1. SrMg3C4O12 (R32): r²SCAN me* 1.80 m_0
2. NiCoLaAs2 (P4/nmm): r²SCAN plasma frequency 3.59 eV, √⟨v_F²⟩ 3.83 ×10⁵ m/s, resistivity–mean free path product (ρλ) 16.8 ×10⁻¹⁶ Ω m², minimum plasma frequency 2.61 eV, highest plasma frequency ωp in any direction 3.99 eV, resistivity scaling figure of merit ρλ for the best axis 14.1 ×10⁻¹⁶ Ω m²
3. LaSc5In6 (Immm): r²SCAN E_form -0.50 eV per atom
4. La4Ge2As (I-42d): r²SCAN ρλ along the worst axis 40.7 ×10⁻¹⁶ Ω m², transport spin polarization Pt 42 %
5. CrFeMg14O16 (Pmmm): r2SCAN+U formation energy relative to the convex hull 59 meV/atom, calculated density 3.86 g/cm³
6. CoDyC (P42/mmc): r²SCAN modulus of elasticity in shear 67.8 GPa, E-modulus 175 GPa, Poisson's coefficient ν 0.29, calculated density 8.53 g/cm³, bulk modulus 137 GPa, universal anisotropy 1.4
7. Y2ScZn3 (P4/mmm): r²SCAN ρλ along the worst axis 16.0 ×10⁻¹⁶ Ω m²
8. TiMgTlCl6 (Cc): r2SCAN+U+rVV10 me* 11.00 m_0
9. Sn6ScLa (P4/mmm): r²SCAN 5s orbital population per Sn atom (occupied states) 1.5, occupied Sn 5s band center relative to the Fermi level -7.11 eV, 5p orbital population per Sn atom (occupied states) 2.5, occupied Sn 5p band center relative to the Fermi level -3.20 eV
10. CsNaTcCl6 (P-31c): r2SCAN+rVV10 paramagnetic Curie temperature θp -12 K
11. ThY2Rb3S6 (C2/m): r2SCAN+rVV10 plasma frequency 2.10 eV, √⟨v_F²⟩ 3.60 ×10⁵ m/s, resistivity–mean free path product (ρλ) 41.5 ×10⁻¹⁶ Ω m², minimum plasma frequency 1.74 eV, highest plasma frequency ωp in any direction 2.28 eV, resistivity scaling figure of merit ρλ for the best axis 36.6 ×10⁻¹⁶ Ω m²
12. PtFeV2 (P4/mmm): r²SCAN 3d orbital population per V atom (occupied states) 3.9, occupied V 3d band center relative to the Fermi level -1.98 eV, 3d orbital population per Fe atom (occupied states) 6.8, occupied Fe 3d band center relative to the Fermi level -2.31 eV, 5d orbital population per Pt atom (occupied states) 8.9, occupied Pt 5d band center relative to the Fermi level -4.29 eV
13. SnNi5 (C2/m): r²SCAN net spin magnetic moment including spin–orbit interaction 1.50 μB per formula unit
14. NiMn3Mo2 (P63/mmc): r²SCAN Mo 4d projected DOS at the Fermi level (states/eV per Mo atom) 0.85, Mn 3d projected DOS at the Fermi level (states/eV per Mn atom) 0.51, Ni 3d projected DOS at the Fermi level (states/eV per Ni atom) 0.56
15. C12H10CoKN10 (C2/c): HSE theoretical min. direct gap 5.91 eV, theoretical electronic band gap Eg with SOC included 5.86 eV
16. C18H34N4O10U (P-1): r2SCAN+rVV10 shifted to the HSE06 gap photon energy at which the direct absorption coefficient reaches 1 μm⁻¹ 3.66 eV, theoretical excess of the optical onset over the energy gap 0.01 eV, photon energy at which the direct absorption coefficient reaches 10 μm⁻¹ 3.76 eV, direct-transition absorption coefficient α(589 nm) 0.00 per μm, ideal solar conversion efficiency of a 0.5 micron thick PV cell without phonon-assisted absorption 0.7 %